{"formula": "Y₂MnFeSi₂ (yttrium manganese iron silicide)", "sg": "P4̄m2, tetragonal", "xc": "r²SCAN", "remark": "metallic, and in good metals electrons carry most of the heat", "K/G": 1.49, "compressional wave velocity [km s⁻¹]": 5.68, "transverse speed of sound [km s⁻¹]": 3.38, "vm [km s⁻¹]": 3.74, "T_Debye [K]": 420, "minimum lattice contribution to the thermal conductivity [W/m-K]": 0.98}
{"formula": "Ru₂Ca₂CAs₂", "sg": "C2/m, monoclinic", "xc": "r²SCAN", "average interband ε₂ between 800 and 2500 nm": 16}
{"formula": "intermetallic Ba₃MgAu₃", "sg": "C2/m, monoclinic", "xc": "r²SCAN", "electronic DOS at the Fermi energy [per eV per atom]": 0.66}
{"formula": "Mn₄AlSnC₂ (manganese aluminum tin carbide)", "sg": "P6̄m2, hexagonal", "xc": "r²SCAN", "shortest Mn–C distance [Å]": 2.00, "shortest Mn–Al distance [Å]": 2.70, "shortest Mn–Sn distance [Å]": 2.89}
{"formula": "Sr₂SnS₄ (strontium tin sulfide)", "sg": "Ama2, orthorhombic", "xc": "r2SCAN+rVV10", "electron density-of-states effective mass [m_e]": 0.52, "effective density of states in the conduction band at 300 K [cm^-3]": 9.3e+18, "energy offset of the second conduction band from the first [eV]": 0.25, "hole mass [m_e]": 2.2, "density of states effective mass of holes [m_e]": 5.0, "effective density of states in the valence band at 300 K [cm^-3]": 2.8e+20}
{"formula": "Cu₂RhF₆ (copper rhodium fluoride)", "sg": "Pnnm, orthorhombic", "xc": "r2SCAN+U", "Drude plasma frequency [eV]": 0.50, "Fermi-surface rms average of vF [×10⁵ m/s]": 0.65, "product of resistivity and mean free path [×10⁻¹⁶ Ω m²]": 146, "minimum unscreened plasma frequency [eV]": 0.28, "largest intraband plasma frequency [eV]": 0.72, "resistivity × MFP along the best axis [×10⁻¹⁶ Ω m²]": 83.0}
{"formula": "intermetallic Pd₂Pt", "sg": "P3̄m1, trigonal", "xc": "r²SCAN", "Fermi-level density of states g(EF) in the presence of SOC [per eV per atom]": 1.62}
{"formula": "RbInUBr6", "sg": "P-31c", "xc": "r2SCAN+U", "effective density of states in the valence band at 300 K [cm^-3]": 1.5e+20, "separation of the two highest valence bands in the VBM spin channel [eV]": 0.00, "separation of the valence-band edges of the two spin channels [eV]": 0.22}